Simulation summary

crystal & space group & case & functional & result \\
\hline
rhombohedral BAlAsSb & R3m & (11-20) slab, 3.9 Å film & GGA-PBE & ionization potential (IP) 5.29 eV \\
HfZrN2 & P-6m2 & (11-20) surface, 7.9 Å film & vdW-DF-cx & workfunction 3.31 eV \\
trigonal ordered Sn0.25Ge0.75 & P3m1 & (11-20) slab, 4.2 Å film, hydrogen-capped & GGA-PBEsol & distance between the slab's top and bottom atomic planes, not counting H 2.153 Å; closest contact distance among atoms other than hydrogen 2.430 Å \\
tetragonal ordered AlP0.6Sb0.4 & I-4m2 & neutral v(Al) (site 1 of 3), 30-atom cell & GGA-PBEsol & avg. 1NN radial relaxation around the defect (+ outward, − inward) -0.301 Å; maximum host-atom displacement 0.536 Å \\